CuCo$_{3}$ (space group Cmmm, orthorhombic) was studied in MACE-MPA-0 (machine-learned potential), where its E$_{f}$ equals 0.12 eV atom⁻¹.

Within DFT (LDA), Ge$_{2}$SbInTe$_{5}$ (space group P3m1, trigonal) is found to have an E$_{f}$ of -0.14 eV atom⁻¹.

Sr$_{2}$ZrNbO$_{6}$ (space group P4/mmm, tetragonal) was studied in DFT (PBEsol) (remark: doubtful: it includes the strain energy of another functional's geometry), where its E$_{f}$ equals -3.12 eV atom⁻¹.

LiBS$_{2}$ (space group P3m1, trigonal) was studied in DFT (PBEsol) (remark: doubtful: it includes the strain energy of another functional's geometry), where its E$_{f}$ equals -0.57 eV atom⁻¹.

SrCdSbF (space group P4/nmm, tetragonal) was studied in SevenNet-l3i5 (machine-learned potential), where its E$_{f}$ equals -1.79 eV atom⁻¹.

cubic perovskite LaAlO$_{3}$ was studied in DFT (PBE), where its E$_{f}$ equals -3.31 eV atom⁻¹. Measurements on LaAlO3 (perovskite, R-3c) find a formation enthalpy of -1801.6 kJ/mol (298 K).

Within LAK, In$_{3}$GaAlAs$_{5}$ (space group Cm, monoclinic) (remark: doubtful: it includes the strain energy of another functional's geometry) is found to have an E$_{f}$ of -0.47 eV atom⁻¹.

Mg$_{3}$PtSe$_{2}$Te$_{2}$ (space group Pmmm, orthorhombic) was studied in DFT (r2SCAN), where its E$_{f}$ equals -0.76 eV atom⁻¹.

LiCuHBr (space group P3m1, trigonal) was studied in PET-MAD-S 1.6 (machine-learned potential), where its E$_{f}$ equals -0.40 eV atom⁻¹.

AlBNP (space group P$\bar{6}$m2, hexagonal) was studied in PET-MAD-S 1.6+D3(BJ) (machine-learned potential), where its E$_{f}$ equals -0.58 eV atom⁻¹.

GeGaSbS$_{4}$ (space group I$\bar{4}$m2, tetragonal) was studied in MACE-MPA-0 (machine-learned potential), where its E$_{f}$ equals -0.21 eV atom⁻¹.

Within vdW-DF, ordered Cd$_{0.5}$Hg$_{0.5}$Br$_{2}$ (space group P$\bar{4}$m2, tetragonal) is found to have an E$_{f}$ of -0.93 eV atom⁻¹.